First-principles data

| Crystal | Space group | Case | Theory | Result |
|---|---|---|---|---|
| beta-tellurium dioxide | Pbca | holes | HSE06 + SOC | Seebeck coefficient (1e+18 cm⁻³ doping, 600 K) 596 uV/K; Seebeck coefficient (1e+19 cm⁻³ doping, 600 K) 399 uV/K; Seebeck coefficient (1e+20 cm⁻³ doping, 600 K) 209 uV/K; Seebeck coefficient (1e+21 cm⁻³ doping, 600 K) 65 uV/K |
| MgAl2O4 (magnesium aluminum oxide) | P3m1 | 600 K | DFT (r2SCAN) | cubic-to-harmonic force ratio in percent at classical thermal displacements 17; 100 × τ_4ph⁻¹/τ_total⁻¹ for heat-carrying modes 4 |